reactant complex of the gas-phase protolysis MoO2(acac)2 + HCl → MoO2(acac)Cl + Hacac, singlet; Hacac: acetylacetone (enol), acac: acetylacetonate
functional: ωB97M-V//ωB97X-D3(BJ)
remark: not checked against measurements
enthalpy relative to the separated reactants at 298 K: -29.7 kJ/mol

gas-phase adduct of RuO(OH)<sub>2</sub>F<sub>2</sub> with H<sub>2</sub>O preceding protonolysis to RuO(OH)<sub>3</sub>F and HF, S = 0
functional: ωB97M-V//ωB97X-D3(BJ)
remark: not checked against measurements
enthalpy relative to the separated reactants at 298 K: -30.7 kJ/mol

pre-reaction complex of the gas-phase protonolysis Mo(N(CH<sub>3</sub>)<sub>2</sub>)4 + N<sub>2</sub>H<sub>4</sub> → Mo(N(CH<sub>3</sub>)<sub>2</sub>)3(NH<sub>2</sub>NH) + HN(CH<sub>3</sub>)<sub>2</sub>, S = 0
functional: ωB97M-V//ωB97X-D3(BJ)
remark: not checked against measurements
enthalpy relative to the separated reactants at 298 K: -22.3 kJ/mol

intermediate of the gas-phase ligand exchange Ta(N(CH3)2)5 + Al(CH3)3 → Ta(N(CH3)2)4(CH3) + Al(N(CH3)2)(CH3)2, S = 0, new bonds formed and old bonds not yet broken
functional: ωB97M-V//ωB97X-D3(BJ)
remark: not checked against measurements
enthalpy relative to the separated reactants at 298 K: -84.9 kJ/mol

the reactant complex of the gas-phase abstraction Ir(Me-amd)(CO)2 + OH → Ir(CH3NC(CH2)NCH3)(CO)2 + H2O, doublet; Me-amd: N,N'-dimethylacetamidinate
functional: PW6B95-D3(BJ)//ωB97X-D3(BJ)
remark: not checked against measurements
enthalpy relative to the separated reactants at 298 K: -114.6 kJ/mol

reactant complex of the gas-phase ligand exchange Ru(CH3)Cp(CO)2 + AlCl3 → Ru(CH3)Cl(CO)2 + AlCpCl2, S = 0
functional: ωB97M-V//ωB97X-D3(BJ)
remark: not checked against measurements
enthalpy relative to the separated reactants at 298 K: -64.8 kJ/mol

intermediate of the gas-phase ligand exchange Hf(N(CH3)2)3Cp + AlCl3 → Hf(N(CH3)2)2CpCl + Al(N(CH3)2)Cl2, singlet state, off-pathway, with both old and new bonds present
functional: ωB97M-V//ωB97X-D3(BJ)
remark: not checked against measurements
enthalpy relative to the separated reactants at 298 K: -196.1 kJ/mol

the reactant complex of the gas-phase abstraction Co(tmeda)Cl2 + Cl → Co(CH3N(CH2)CH2CH2N(CH3)CH3)Cl2 + HCl, triplet; tmeda: tetramethylethylenediamine
functional: r2SCAN-D4//ωB97X-D3(BJ)
remark: not checked against measurements
enthalpy relative to the separated reactants at 298 K: -163.6 kJ/mol

intermediate of the gas-phase ligand exchange Ir(acac)(cod) + Al(CH3)2Cl → Ir(cod)Cl + Al(acac)(CH3)2, singlet, with both the old and the new bonds; acac: acetylacetonate, cod: 1,5-cyclooctadiene
functional: r2SCAN-D4//ωB97X-D3(BJ)
remark: not checked against measurements
enthalpy relative to the separated reactants at 298 K: -88.6 kJ/mol

an intermediate of the gas-phase ligand exchange TaHBr4 + BH3 → TaH2Br3 + BH2Br, singlet, with both the old and the new bonds
functional: PBE0-D3(BJ)//ωB97X-D3(BJ)
remark: not checked against measurements
enthalpy relative to the separated reactants at 298 K: -89.3 kJ/mol

product complex of the gas-phase protolysis Ru(Me-amd)2(CO)2 + CH3OH → Ru(Me-amd)(CH3O)(CO)2 + HMe-amd, singlet; HMe-amd: N,N'-dimethylacetamidine, Me-amd: N,N'-dimethylacetamidinate
functional: PW6B95-D3(BJ)//ωB97X-D3(BJ)
remark: not checked against measurements
enthalpy relative to the separated reactants at 298 K: -42.8 kJ/mol

the reactant complex of the gas-phase protolysis YCl3 + N2H4 → Y(NH2NH)Cl2 + HCl, singlet
functional: PBE0-D3(BJ)//ωB97X-D3(BJ)
remark: not checked against measurements
enthalpy relative to the separated reactants at 298 K: -150.7 kJ/mol

reactant complex of the gas-phase reaction Mo(N(CH3)2)4 + cyclo[NHSiH2NHSiH2] → Mo(cyclo[NSiH2NHSiH2])(N(CH3)2)3 + HN(CH3)2, singlet; second reactant: a molecular model of a silazane ring of two Si; surface modeled: silicon nitride
functional: PW6B95-D3(BJ)//ωB97X-D3(BJ) (ωB97X-V for some structures)
remark: not checked against measurements; a structure keeps a stray imaginary mode
enthalpy relative to the separated reactants at 298 K: -43.1 kJ/mol

entrance-channel complex between Ir(acac)(CO) and PH<sub>3</sub> on the gas-phase oxidative-addition path to IrH(acac)(PH<sub>2</sub>)(CO), singlet; acac: acetylacetonate
functional: r2SCAN-D4//ωB97X-D3(BJ)
remark: not checked against measurements
enthalpy relative to the separated reactants at 298 K: -255.6 kJ/mol

gas-phase adduct of In(CH<sub>3</sub>O)(CH<sub>3</sub>)<sub>2</sub> with CH<sub>3</sub>OH preceding protonolysis to In(CH<sub>3</sub>O)<sub>2</sub>(CH<sub>3</sub>) and CH<sub>4</sub>, S = 0
functional: PW6B95-D3(BJ)//ωB97X-D3(BJ)
remark: not checked against measurements
enthalpy relative to the separated reactants at 298 K: -60.8 kJ/mol

an intermediate of the gas-phase reaction MoOF4 + Si(OSiH3)3 → MoF4 + Si(O)(OSiH3)3, doublet, with both the old and the new bonds; second reactant: a molecular model of an E′ centre, which is a threefold Si with an unpaired electron; surface modeled: silica
functional: r2SCAN-D4//ωB97X-D3(BJ)
remark: not checked against measurements
enthalpy relative to the separated reactants at 298 K: -247.3 kJ/mol